Simulation summary

compound, case, method, remark, result
"dehydrated amorphous SiO2 with strained, exposed Si sites and 1.4 free OH/nm²", "surface O atom (bonded to Si, and to Ta of the adsorbate; 0.9 Å below the adsorbate-free surface's top heavy atom) beside intact adsorbed TaCl5, adsorbate coverage of 0.69 per nm²", PBEsol ΔSCF on r2SCAN+rVV10 geometries, "its lab check passed, but had no case like this; one small patch, and a learned potential made the glass; the surface is metastable, as it has a lower form; at best metastable, as a reacted form is lower; a bond of the surface opens", O 1s XPS binding energy referred to the vacuum level of the surface before adsorption and calibrated to a single measured peak 536.06 eV; O 1s BE shift from the substrate signal -2.12 eV
clean Ru(0001) surface, "O atom (bonded to C, and to Ru of the surface; one of 2 alike) of intact adsorbed CoCp(CO)2, adsorbate coverage of 0.99 per nm²", PBEsol ΔSCF on r2SCAN+rVV10 geometries, "its lab check passed, but had no case like this; at best metastable, as a reacted form is lower", oxygen 1s electron binding energy below the Fermi level after calibration against a single experimental peak 530.89 eV
bare α-Al2O3(0001), "O atom (in CHO2; bonded to C, and to Al of the surface) of reacted HCOOH (split into CHO2 (on Al) and H (on O)), coverage 0.73 per nm²", r2SCAN ΔSCF on r2SCAN+rVV10 geometries, other products may be lower, O 1s XPS binding energy referred to the vacuum level of the surface before adsorption and calibrated to a single measured peak 537.29 eV; O 1s BE shift from the substrate signal 1.95 eV; ΔBE_initial(O 1s) vs. substrate peak 1.02 eV; O 1s core-level shift from the substrate line (final-state part only) 0.93 eV
clean monoclinic HfO2(001) slab, "O atom (bonded to C, and to Hf of the surface; accepting an H bond from O) of intact adsorbed acetylacetone (enol), adsorbate coverage of 0.95 per nm²", PBEsol ΔSCF on r2SCAN+rVV10 geometries, "its lab check passed, but had no case like this; the surface is metastable, as it has a lower form; at best metastable, as a reacted form is lower; a bond of the surface opens", O 1s XPS binding energy referred to the vacuum level of the surface before adsorption and calibrated to a single measured peak 537.50 eV; O 1s BE shift from the substrate signal 1.32 eV